At the r2SCAN level, BeS (P42/mnm) shows a G_Hill of 48.63 GPa, an E_Hill of 123.6 GPa, a second-order elastic constant C11 of 135.3 GPa, a second-order elastic constant C12 of 68.25 GPa and a second-order elastic constant C13 of 52.44 GPa.
At the PBEsol level, K6H4IBr (C2/m) shows a G_Hill of 8.22 GPa, an E_Hill of 20.36 GPa, a Poisson's ratio from the Hill-averaged bulk and shear moduli of 0.238, a longitudinal sound speed in the polycrystalline material of 3.286 km/s and a polycrystalline shear wave velocity of 1.925 km/s.
According to rigid-ion Morse (force field), Sr2ZnO3 (Immm) has a G_Hill of 43.71 GPa, an E_Hill of 112.2 GPa, a Poisson's ratio from the Hill-averaged bulk and shear moduli of 0.283, a longitudinal sound speed in the polycrystalline material of 5.204 km/s, a polycrystalline shear wave velocity of 2.863 km/s and a θ_D from the mean sound velocity of 385.4 K.
At the MACE-MPA-0 (machine-learned potential) level, Al2 Au4 Sc1 Ti1 (P4/mmm, No. 123) shows a G_Hill of 28.31 GPa, an E_Hill of 78.92 GPa, a second-order elastic constant C11 of 179.3 GPa, a second-order elastic constant C12 of 80.32 GPa, a second-order elastic constant C13 of 113.9 GPa and a second-order elastic constant C33 of 139.8 GPa.
According to PET-OMat-S (machine-learned potential), ordered CrSn1.5Ge0.5 (Amm2, No. 38) has a G_Hill of 54.13 GPa, an E_Hill of 141.9 GPa, a maximum zone-centre phonon frequency ω_max of the modelled cell of 247.8 1/cm, a mixing enthalpy with respect to I4/mmm CrSn2 and I4/mmm CrGe2 of 48.35 meV/atom, a Poisson's ratio from the Hill-averaged bulk and shear moduli of 0.311 and a longitudinal sound speed in the polycrystalline material of 4.863 km/s.
At the EAM (force field) level, Au1 Cu1 Pd1 (I4mm, No. 107) (remark: doubtful: it relaxed to a cell whose proportions differ from the given one's by over 8%) shows a G_Hill of 38.69 GPa, an E_Hill of 107.0 GPa, a second-order elastic constant C11 of 214.0 GPa, a second-order elastic constant C12 of 108.9 GPa, a second-order elastic constant C13 of 141.1 GPa and a second-order elastic constant C33 of 163.2 GPa.
According to PET-MAD-S 1.6 (machine-learned potential), ordered AlAs0.2Sb0.8 (I-4m2, No. 119) has a G_Hill of 29.79 GPa, an E_Hill of 75.39 GPa, a second-order elastic constant C11 of 97.38 GPa, a second-order elastic constant C12 of 21.77 GPa, a second-order elastic constant C13 of 40.58 GPa and a second-order elastic constant C33 of 81.58 GPa.
At the PET-MAD-S 1.6 (machine-learned potential) level, ordered Mg0.5Hg0.25Zn0.25Se (R3m, No. 160) shows a G_Hill of 17.52 GPa, an E_Hill of 46.99 GPa, a second-order elastic constant C11 of 76.25 GPa, a second-order elastic constant C12 of 35.81 GPa, a second-order elastic constant C13 of 34.09 GPa and a second-order elastic constant C33 of 83.58 GPa.
At the PET-OMat-S (machine-learned potential) level, FeNi2Ag (R-3m) shows a G_Hill of 49.56 GPa, an E_Hill of 133.6 GPa, a second-order elastic constant C11 of 229.8 GPa, a second-order elastic constant C12 of 117.2 GPa, a second-order elastic constant C13 of 93.16 GPa and a second-order elastic constant C33 of 248.8 GPa.
According to rigid-ion Morse (force field), Ca2 O4 Si1 (Fddd, No. 70) has a G_Hill of 43.13 GPa, an E_Hill of 113.2 GPa, a Poisson's ratio from the Hill-averaged bulk and shear moduli of 0.312, a longitudinal sound speed in the polycrystalline material of 7.198 km/s, a polycrystalline shear wave velocity of 3.760 km/s and a θ_D from the mean sound velocity of 527.4 K. Measurements on Ca2 O4 Si1 (phase not stated) find a Young's modulus of 140 GPa.
According to GFN1-xTB (tight binding), Al2 As1 In1 P2 (P3m1, No. 156) has a G_Hill of 25.74 GPa, an E_Hill of 68.39 GPa, a second-order elastic constant C11 of 107.0 GPa, a second-order elastic constant C12 of 50.62 GPa, a second-order elastic constant C13 of 41.32 GPa and a second-order elastic constant C33 of 118.0 GPa.
According to LDA, Ag1 As1 In2 S2 (I-4m2, No. 119) has a G_Hill of 19.64 GPa, an E_Hill of 53.65 GPa, a second-order elastic constant C11 of 104.0 GPa, a second-order elastic constant C12 of 40.43 GPa, a second-order elastic constant C13 of 57.50 GPa and a second-order elastic constant C33 of 80.24 GPa.
According to SevenNet-0 (machine-learned potential), Bi2 Ca1 S4 (C2/m, No. 12) has a G_Hill of 14.75 GPa, an E_Hill of 35.79 GPa, a maximum zone-centre phonon frequency ω_max of the modelled cell of 258.6 1/cm, a Poisson's ratio from the Hill-averaged bulk and shear moduli of 0.213, a longitudinal sound speed in the polycrystalline material of 2.891 km/s and a polycrystalline shear wave velocity of 1.745 km/s.
According to MACE-MPA-0+D3(BJ) (machine-learned potential), Ag2 Br6 Th1 (P-31m, No. 162) has a G_Hill of 7.10 GPa, an E_Hill of 18.81 GPa, a second-order elastic constant C11 of 27.41 GPa, a second-order elastic constant C12 of 11.28 GPa, a second-order elastic constant C13 of 11.84 GPa and a second-order elastic constant C33 of 36.54 GPa.
At the MACE-MPA-0+D3(BJ) (machine-learned potential) level, Ag1 In1 Se1 Te1 (Cc, No. 9) shows a G_Hill of 11.04 GPa, an E_Hill of 30.56 GPa, a maximum zone-centre phonon frequency ω_max of the modelled cell of 196.4 1/cm, a Poisson's ratio from the Hill-averaged bulk and shear moduli of 0.384, a longitudinal sound speed in the polycrystalline material of 3.172 km/s and a polycrystalline shear wave velocity of 1.375 km/s.
According to PET-OMat-S (machine-learned potential), Co1 Mn4 Nb6 Pd1 (I4/mmm, No. 139) has a G_Hill of 52.21 GPa, an E_Hill of 143.4 GPa, a second-order elastic constant C11 of 253.1 GPa, a second-order elastic constant C12 of 156.3 GPa, a second-order elastic constant C13 of 160.5 GPa and a second-order elastic constant C33 of 234.9 GPa.
At the SevenNet-0 (machine-learned potential) level, Ba2Ca2As2O (I4/mmm) shows a G_Hill of 21.24 GPa, an E_Hill of 54.19 GPa, a second-order elastic constant C11 of 76.22 GPa, a second-order elastic constant C12 of 36.10 GPa, a second-order elastic constant C13 of 22.56 GPa and a second-order elastic constant C33 of 55.92 GPa.
At the PET-OMat-S (machine-learned potential) level, ordered CuFeTe1.5S0.5 (C2, No. 5) (remark: not the ground state) shows a G_Hill of 11.50 GPa, an E_Hill of 30.46 GPa, a Poisson's ratio from the Hill-averaged bulk and shear moduli of 0.324, a longitudinal sound speed in the polycrystalline material of 2.706 km/s, a polycrystalline shear wave velocity of 1.381 km/s and a θ_D from the mean sound velocity of 163.2 K.
According to PBEsol, LiO2Cl (Cmcm) has a G_Hill of 13.35 GPa, an E_Hill of 33.95 GPa, a Poisson's ratio from the Hill-averaged bulk and shear moduli of 0.271, a longitudinal sound speed in the polycrystalline material of 4.405 km/s and a polycrystalline shear wave velocity of 2.468 km/s.
According to PET-OMat-S+D3(BJ) (machine-learned potential), ZnSiN2 (R-3m) has a G_Hill of 94.19 GPa, an E_Hill of 252.0 GPa, a second-order elastic constant C11 of 513.7 GPa, a second-order elastic constant C12 of 145.2 GPa, a second-order elastic constant C13 of 132.7 GPa and a second-order elastic constant C33 of 480.1 GPa.
According to PET-OMat-S (machine-learned potential), Cu1 Rh2 W1 (I4/mmm, No. 139) has a G_Hill of 107.3 GPa, an E_Hill of 281.6 GPa, a second-order elastic constant C11 of 324.6 GPa, a second-order elastic constant C12 of 195.5 GPa, a second-order elastic constant C13 of 208.1 GPa and a second-order elastic constant C33 of 380.3 GPa.
According to PET-OMAD-S (machine-learned potential), Ag1 In1 S2 (P3m1, No. 156) has a G_Hill of 16.46 GPa, an E_Hill of 45.83 GPa, a second-order elastic constant C11 of 89.77 GPa, a second-order elastic constant C12 of 54.96 GPa, a second-order elastic constant C13 of 54.59 GPa and a second-order elastic constant C33 of 139.1 GPa.
At the PET-MAD-S 1.6 (machine-learned potential) level, Al4 Ru3 Zn1 (Pmmm, No. 47) shows a G_Hill of 101.7 GPa, an E_Hill of 255.3 GPa, a Poisson's ratio from the Hill-averaged bulk and shear moduli of 0.256, a longitudinal sound speed in the polycrystalline material of 6.498 km/s, a polycrystalline shear wave velocity of 3.723 km/s and a θ_D from the mean sound velocity of 517.4 K.
At the PET-OMat-S (machine-learned potential) level, Co1 Cu2 In2 Ni3 (Fmmm, No. 69) shows a G_Hill of 60.73 GPa, an E_Hill of 159.7 GPa, a maximum zone-centre phonon frequency ω_max of the modelled cell of 260.0 1/cm, a Poisson's ratio from the Hill-averaged bulk and shear moduli of 0.315, a longitudinal sound speed in the polycrystalline material of 4.933 km/s and a polycrystalline shear wave velocity of 2.564 km/s.
According to MACE-MPA-0 (machine-learned potential), Cl1 Hg1 I1 O2 Pb1 Sr1 (Cm, No. 8) has a G_Hill of 8.54 GPa, an E_Hill of 22.70 GPa, a Poisson's ratio from the Hill-averaged bulk and shear moduli of 0.329, a longitudinal sound speed in the polycrystalline material of 2.323 km/s, a polycrystalline shear wave velocity of 1.172 km/s and a θ_D from the mean sound velocity of 131.5 K.
At the PBEsol level, ordered Zr0.25Ti0.25Hf0.5O2 (Immm, No. 71) shows a G_Hill of 101.7 GPa, an E_Hill of 264.7 GPa, a Poisson's ratio from the Hill-averaged bulk and shear moduli of 0.301, a longitudinal sound speed in the polycrystalline material of 7.026 km/s and a polycrystalline shear wave velocity of 3.749 km/s.
At the PET-OMAD-S (machine-learned potential) level, Hf2Ti2CN (Cmmm) shows a G_Hill of 123.8 GPa, an E_Hill of 303.3 GPa, a Poisson's ratio from the Hill-averaged bulk and shear moduli of 0.226, a longitudinal sound speed in the polycrystalline material of 6.063 km/s, a polycrystalline shear wave velocity of 3.610 km/s and a θ_D from the mean sound velocity of 494.2 K.
According to PET-OMAD-S+D3(BJ) (machine-learned potential), ordered Rb0.5K0.5Ba0.5Sr0.5Br3 (R3, No. 146) has a G_Hill of 8.65 GPa, an E_Hill of 22.52 GPa, a second-order elastic constant C11 of 32.28 GPa, a second-order elastic constant C12 of 21.69 GPa, a second-order elastic constant C13 of 11.10 GPa and a second-order elastic constant C33 of 24.12 GPa.
According to PET-OMat-S (machine-learned potential), Rb3AuC4N4 (R3c) has a G_Hill of 3.88 GPa, an E_Hill of 10.82 GPa, a second-order elastic constant C11 of 24.65 GPa, a second-order elastic constant C12 of 18.71 GPa, a second-order elastic constant C13 of 11.82 GPa and a second-order elastic constant C33 of 21.48 GPa.
According to PET-OMat-S (machine-learned potential), La3Sb2Se (P-3m1) has a G_Hill of 28.73 GPa, an E_Hill of 73.53 GPa, a second-order elastic constant C11 of 92.99 GPa, a second-order elastic constant C12 of 31.12 GPa, a second-order elastic constant C13 of 43.96 GPa and a second-order elastic constant C33 of 76.46 GPa.
At the Stillinger-Weber (force field) level, ordered ZnTe0.5Se0.5 (Cm, No. 8) shows a G_Hill of 9.85 GPa, an E_Hill of 27.76 GPa, a maximum zone-centre phonon frequency ω_max of the modelled cell of 308.4 1/cm, a mixing enthalpy with respect to I4/m ZnSe and I4/m ZnTe of 9.512 meV/atom, a Poisson's ratio from the Hill-averaged bulk and shear moduli of 0.409 and a longitudinal sound speed in the polycrystalline material of 3.900 km/s.
According to PET-MAD-S 1.6 (machine-learned potential), ordered K0.5Na0.5ICl2 (P-1, No. 2) has a G_Hill of 4.88 GPa, an E_Hill of 12.84 GPa, a maximum zone-centre phonon frequency ω_max of the modelled cell of 263.8 1/cm, a Poisson's ratio from the Hill-averaged bulk and shear moduli of 0.315, a longitudinal sound speed in the polycrystalline material of 2.544 km/s and a polycrystalline shear wave velocity of 1.323 km/s.